First-principles data

Task: estimate the rev-vdW-DF2 result for the band of the Si-Cl stretch of Cl bonded to Si (one mode per cell) at the reacting site after the step SiMe3Cl → SiMe3* + Cl* on bare buckled-dimer Si(100)-p(2×2) surface (1.2 nm² cell) (remark: the product may have lower forms).
Answer: harmonic wavenumber 487 cm-1

Task: estimate the r²SCAN+rVV10 result for the band of the Si-O stretch of OH bonded to Hf and Si (mixed with the bend of OH bonded to Si; motion of the slab's own bonds; one mode per cell) at the reacting site after the step O-HfCl3* + Me2NNH2 → O-HfCl2(NHNMe2)* + HCl (earlier: HfCl4 binds at O-H and loses Cl as HCl) on low-cristobalite SiO2(101) (single-silanol coverage: 4.9 nm⁻²) (1.6 nm² cell) (remark: such values missed their lab check in r2SCAN+rVV10; the product may have lower forms).
Answer: harmonic wavenumber 851 cm-1

Q: What does r²SCAN+rVV10 give for the band of the symmetric N-H stretch of NH2 bonded to Si (one mode per cell) at the reacting site after the step N-H* + Hf(NMe2)4 → N-Hf(NMe2)3* + HNMe2 on (0001) surface of β-Si3N4 bearing 6.0 NH2 and 6.0 NH per square nanometer (1.5 nm² cell) (remark: such values missed their lab check in r2SCAN+rVV10; the product may have lower forms)?
A: The harmonic wavenumber is 3483 cm-1, the anharmonic wavenumber (Morse estimate) is 3324 cm-1 and the harmonic wavenumber with D in place of H is 2519 cm-1.

Task: estimate the PBEsol at r²SCAN's lattice result for the complex formed by B replacing Ga and a N self-interstitial (B_Ga–N_i) in α-gallium mononitride (charge +2, Cs symmetry, local vibrational mode: the 3rd highest of 11).
Answer: harmonic wavenumber 967 cm-1

Q: What does rev-vdW-DF2 give for the band of the bend of OH bonded to two Hf (the 2nd highest in wavenumber of 4 such; one mode per cell) at the reacting site after the step O-H* + MoO2Cl2 → O-MoO2Cl* + HCl on amorphous HfO2 with 6.7 OH/nm² (1.2 nm² cell) (remark: such values missed their lab check in r2SCAN+rVV10; one small patch, and a learned potential made the glass; the product may have lower forms)?
A: The harmonic wavenumber is 791 cm-1.

Task: estimate the r²SCAN result for the complex formed by Al replacing Zn and Cu replacing Zn (AlZn–CuZn) in B4 zinc monoxide (charge +1, Cs symmetry, local vibrational mode: the 6th highest of 7, in a phonon gap) (remark: its lab check passed, but had no case like this).
Answer: harmonic wavenumber 310 cm-1

Task: estimate the rev-vdW-DF2 result for the band of the Hf-O stretch of O bonded to Hf and two Zn (mixed with the symmetric Zn-O stretch of O bonded to Hf and two Zn; one mode per cell) at the reacting site before the step O-H* + O-HfCl3* → (O)2HfCl2* + HCl (earlier: HfCl4 binds at O-H and loses Cl as HCl) on amorphous InGaZnO4 with 6.9 OH/nm² (1.2 nm² cell) (remark: such values missed their lab check in r2SCAN+rVV10; one small patch, and a learned potential made the glass).
Answer: harmonic wavenumber 706 cm-1